## LaMnAuGe2 [#119]
DFT-r2SCAN results
CIE 1976 lightness: 76
redness (a*): -3
b* (CIELAB color): -2
C*: 3

## CaAu2 [#191]
DFT-r2SCAN results
CIE 1976 lightness: 79
redness (a*): -10
b* (CIELAB color): 10
C*: 14

## Ce2Ni7P4 [#31]
DFT-r2SCAN results
CIE 1976 lightness: 75
redness (a*): 2
b* (CIELAB color): 6
C*: 6

## Mg2Pt5Si [#55]
DFT-r2SCAN results
CIE 1976 lightness: 84
redness (a*): 0.00
b* (CIELAB color): 4
C*: 4

## Pd2ZnAl [#225]
DFT-r2SCAN results
CIE 1976 lightness: 83
redness (a*): 5
b* (CIELAB color): 30
C*: 30

## Mg4In15Sn [P4/mmm]
DFT-r2SCAN results
CIE 1976 lightness: 96
redness (a*): 0.00
b* (CIELAB color): 0.00
C*: 0.00

## Zr3PtAu2Al3 [#189]
DFT-r2SCAN results
CIE 1976 lightness: 77
redness (a*): 3
b* (CIELAB color): -2
C*: 3

## Ir2ZrSn [#194]
DFT-r2SCAN results
CIE 1976 lightness: 75
redness (a*): -3
b* (CIELAB color): 0.00
C*: 3

## Y4RhIr2 [#166]
DFT-r2SCAN results
CIE 1976 lightness: 77
redness (a*): 2
b* (CIELAB color): 9
C*: 9

## Y3CuGa2Al3 [P-62m]
DFT-r2SCAN results
CIE 1976 lightness: 78
redness (a*): 3
b* (CIELAB color): 0.00
C*: 3

## GaAl8 [#139]
DFT-r2SCAN results
CIE 1976 lightness: 96
redness (a*): -1
b* (CIELAB color): -1
C*: 1

## Fe6GaGe [P-6m2]
DFT-r2SCAN results
CIE 1976 lightness: 80
redness (a*): 0.00
b* (CIELAB color): 1
C*: 1

## Zr2Cr4Si5 [#72]
DFT-r2SCAN results
CIE 1976 lightness: 76
redness (a*): 1
b* (CIELAB color): 2
C*: 2

## LaPtGe [#109]
DFT-r2SCAN results
CIE 1976 lightness: 69
redness (a*): 10
b* (CIELAB color): 3
C*: 10

## Sr2Al3 [#43]
DFT-r2SCAN results
CIE 1976 lightness: 82
redness (a*): -1
b* (CIELAB color): 6
C*: 6

## Ca2NiRh3Sn4 [#115]
DFT-r2SCAN results
CIE 1976 lightness: 80
redness (a*): -1
b* (CIELAB color): 11
C*: 11